reduced-density amorphous InGaZnO₄ (ρ = 5.53 g cm⁻³), O atom (neighbours In at 2.03 Å (which has 5 O), In at 2.09 Å (6 O), In at 2.16 Å (4 O); 3.35 Å from the defect) at an O vacancy (charge 0; the missing O was bonded to 3 In and 1 Ga; nearest metals In at 1.7 Å, Ga at 1.8 Å, In at 2.4 Å, In at 2.6 Å and Zn at 3.3 Å), spectral broadening 1 eV, measured ZnO peak used as the energy calibration standard by r2SCAN with half a core hole (remark: not checked against measurements; a learned potential made the glass) → O K-edge absorption cross section at the 1st of 2 peaks 1.25 Mb, O K-edge absorption cross section at the 2nd of 2 peaks 0.80 Mb